GaAlFe₆ (No. 123), (1,1) superlattice by PET-OMat-S (machine-learned potential) → bulk modulus K 120 GPa
RuScHf (No. 51), (2,2) superlattice by r²SCAN → average volume per atom 19 Å³ per atom
MnCo2Al2Ga2 (P4/mmm), 2 + 2 superlattice by PBEsol → DOS within ~0.4 eV of EF 0.648 states/eV per atom, spin polarization P close to the Fermi level -27.61 %, maximum spin magnetic moment on a single atom 1.749 μB, E_MCA (positive: easy axis, negative: easy plane) 0.014 meV per atom, Ku 0.175 MJ/m³, M_orb for the most magnetic atomic species 0.033 μB
ZnMgSbN₃ (No. 8), (2,2) superlattice by PET-OMat-S (machine-learned potential) → average volume per atom 14 Å³ per atom
ferroelectric lithium tantalate (No. 161) by r²SCAN → calculated band gap 4.4 eV; vs observed: band gap 4.8 eV
Zn₂NiCuGe (No. 13), (2,2) superlattice by HSE06 → average volume per atom 14 Å³ per atom
TiZrK₂O₆ (No. 8), (1,1) superlattice by rMS-RPBEl (remark: doubtful) → directionally averaged hole effective mass (harmonic mean) 4.839 mₑ
Sn₂AuPdCu₂ (No. 107), (1,1) superlattice by r2SCAN+SOC (remark: doubtful: it includes the strain energy of another functional's geometry) → E_f -0.2 eV/atom
FeWSc (No. 74) by SevenNet-0 (machine-learned potential) → E_f -0.2 eV/atom
Nb2CoIrSi2 (P-4m2), 1 + 1 superlattice by PBEsol → bulk modulus K 213 GPa
Ge4SeSTe2 (Pm), 1 + 1 superlattice by PBEsol → onset energy of strong light absorption (abs. coeff. 10/μm) 0.872 eV, optical reflectivity at a wavelength of 589 nm 48.20 %, refractive index at 589 nm 4.766, absorption index k at 589 nm 1.885, refractive index at 193 nm 0.999, absorption index k at 193 nm 2.035
CsAg2IBrCl (Pmmn), 2 + 2 superlattice by PBEsol → calculated band gap 2.1 eV
HfSeTe (No. 164) by LAK → calculated band gap 0.2 eV
GaAlBeTe₄ (No. 82), (1,1) superlattice by DD-PBE0 → calculated band gap 1.5 eV
GeIBr (No. 164), (4,4) superlattice by r2SCAN+rVV10 → density 4.793 g cm⁻³, mean nearest-neighbour distance 2.895 Å, unit-cell edge length a 4.121 Å, c 26.33 Å, mean separation ⟨d⟩ between iodine and its 3 closest neighbors 2.984 Å, mean separation ⟨d⟩ between bromine and its 3 closest neighbors 2.833 Å
ZrSnGe2O8 (Cmmm), 1 + 1 superlattice by PBEsol → directionally averaged hole effective mass (harmonic mean) 1.548 mₑ